* B3Si [C2/m], boron-site zinc (site 4 of 4), site fraction 1/48: PBEsol+D3(BJ) (remark: doubtful: the moment doesn't fit the electron count, so bands are partly filled on this k-mesh) total magnetization of the cell 0.641 μB, largest local spin magnetic moment μ_spin 0.102 μB
* InMg2PN4 [Pmn21], indium-site mercury, site fraction 1/8: DFT (PBEsol) (remark: doubtful) total magnetization of the cell 0.315 μB, largest local spin magnetic moment μ_spin 0.052 μB
* Ba2SiS4 [P21/m], silicon-site gallium, site fraction 1/4: DFT (PBEsol) (remark: doubtful) total magnetization of the cell 0.182 μB, largest local spin magnetic moment μ_spin 0.024 μB
* Ruddlesden–Popper Ti2Sr3O7 [I4/mmm], strontium-site sodium (12-fold site), site fraction 1/6: DFT (PBEsol) total magnetization of the cell 0.997 μB, largest local spin magnetic moment μ_spin 0.146 μB
* tetragonal TiSrO3 [I4/mcm], titanium-site rhenium, site fraction 1/8: r²SCAN+D3(BJ)-ATM total magnetization of the cell 3 μB, largest local spin magnetic moment μ_spin 1.391 μB
* ZrS3 [P21/m], La substituting for Zr, 1 in 8: DFT (LDA) total magnetization of the cell 0.902 μB, largest local spin magnetic moment μ_spin 0.057 μB
* AuCs2Sb [Cmcm], neutral vacant antimony site, simulation box of 32 atoms: DFT (PBEsol) (remark: doubtful: the moment doesn't fit the electron count, so bands are partly filled on this k-mesh) total magnetization of the cell 0.724 μB, largest local spin magnetic moment μ_spin 0.019 μB
* InSc4YN6 [Pm], neutral vacant scandium site (site 4 of 4), simulation box of 24 atoms: LAK (remark: doubtful: the moment doesn't fit the electron count, so bands are partly filled on this k-mesh) total magnetization of the cell 2.839 μB, largest local spin magnetic moment μ_spin 0.431 μB
* LaY2Pd9 [P4/mmm], Ni substituting for Pd (site 2 of 4), 1 in 18: DFT (r2SCAN) (remark: doubtful) total magnetization of the cell 0.820 μB, largest local spin magnetic moment μ_spin 0.722 μB
* In7P3As4 [R3], phosphorus-site silicon, site fraction 1/6: DFT (PBEsol) (remark: doubtful) total magnetization of the cell 0.152 μB, largest local spin magnetic moment μ_spin 0.021 μB
* alpha-V2O5 [Pmmn], vanadium-site sodium, site fraction 1/8: DFT (PBEsol) total magnetization of the cell 2 μB, largest local spin magnetic moment μ_spin 0.644 μB
* TiZnLa2O6 [P21/c], oxygen-site chlorine (site 3 of 3), site fraction 1/24: DFT (PBEsol) total magnetization of the cell 1 μB, largest local spin magnetic moment μ_spin 0.195 μB
* GaMnGe [P4/nmm], manganese-site silver, site fraction 1/8: hybrid DFT (HSE06) (remark: doubtful) total magnetization of the cell 26.78 μB
* ZnHg2Cd5S8 [Cm], neutral vacant cadmium site (site 3 of 5), simulation box of 48 atoms: DFT (LDA) (remark: doubtful: the moment doesn't fit the electron count, so bands are partly filled on this k-mesh) total magnetization of the cell 0.841 μB, largest local spin magnetic moment μ_spin 0.172 μB
* perovskite FeSrO3, strontium-site potassium, site fraction 1/8: N12-SX (remark: doubtful) total magnetization of the cell 28 μB
* chalcopyrite AgGaS2 [I-42d], Pd substituting for Ag, 25% Pd: rVV10 total magnetization of the cell 1 μB, largest local spin magnetic moment μ_spin 0.539 μB
* In7PAs4Sb2 [R3m], neutral In vacancy (site 3 of 7), 42-atom cell: DFT (PBEsol) (remark: doubtful: it relaxed to a cell whose proportions differ from the given one's by over 8%) total magnetization of the cell 0.111 μB, largest local spin magnetic moment μ_spin 0.010 μB
* HgMnC4N4Se4 [P1], selenium-site sulfur, site fraction 1/8: r²SCAN+rVV10 total magnetization of the cell 10 μB, largest local spin magnetic moment μ_spin 4.112 μB
* NiBa3O4 [R-3c], nickel-site copper, site fraction 1/4: AK13 total magnetization of the cell 7.001 μB, largest local spin magnetic moment μ_spin 1.406 μB
* PtRb3H5 [P4/mbm], neutral rubidium self-interstitial, simulation box of 36 atoms: TM (remark: doubtful) total magnetization of the cell 0.000 μB, largest local spin magnetic moment μ_spin 0.000 μB
* K2RbP [Fm-3m], phosphorus-site sulfur, site fraction 1/8: PBEsol+D3(BJ) (remark: doubtful) total magnetization of the cell 0.000 μB, largest local spin magnetic moment μ_spin 0.000 μB
* wolframite-type TaGaO4, gallium-site selenium, site fraction 1/4: r²SCAN+rVV10 total magnetization of the cell 1 μB
* palmierite-type V2Ba3O8, oxygen-site phosphorus (5-fold site), P doping level: 12.5%: DFT (PBEsol) total magnetization of the cell 1 μB, largest local spin magnetic moment μ_spin 0.409 μB
* Ca3BPO3 [P63/mmc], boron-site nickel, site fraction 1/6: DFT (r2SCAN) total magnetization of the cell 3 μB, largest local spin magnetic moment μ_spin 1.484 μB
* Pb2SO4F2 [C2/c], fluorine-site selenium, site fraction 1/8: DFT (PBEsol) total magnetization of the cell 1 μB
* WN2 [Fd-3m], V substituting for W, 12.5% V: hybrid DFT (HSE06) (remark: doubtful) total magnetization of the cell 1 μB
* GaCo2AgF8 [Cmmm], silver-site cadmium, site fraction 1/4: DFT (r2SCAN) (remark: not the ground state) total magnetization of the cell 23 μB, largest local spin magnetic moment μ_spin 2.599 μB
* Al3GaIn3N7 [Cm], neutral nitrogen self-interstitial, simulation box of 42 atoms: MS0 total magnetization of the cell 1 μB, largest local spin magnetic moment μ_spin 0.302 μB
* Al2GaIn5As8 [Pm], neutral vacant indium site (site 3 of 5), simulation box of 32 atoms: DFT (r2SCAN) (remark: doubtful: the moment doesn't fit the electron count, so bands are partly filled on this k-mesh) total magnetization of the cell 1.889 μB, largest local spin magnetic moment μ_spin 0.377 μB
* wolframite-type MoMgO4, oxygen-site phosphorus (next to 1 Mg and 2 Mo), P doping level: 12.5%: DFT (PBEsol) total magnetization of the cell 1 μB, largest local spin magnetic moment μ_spin 0.473 μB
* L12 MnNi3 [Pm-3m], Mo substituting for Ni, 4.17% Mo: DFT (PBEsol) (remark: doubtful) total magnetization of the cell 34.28 μB, largest local spin magnetic moment μ_spin 3.078 μB
* AgRbI2 [I-4m2], iodine-site tellurium, site fraction 1/18: DFT (PBEsol) total magnetization of the cell 1 μB, largest local spin magnetic moment μ_spin 0.362 μB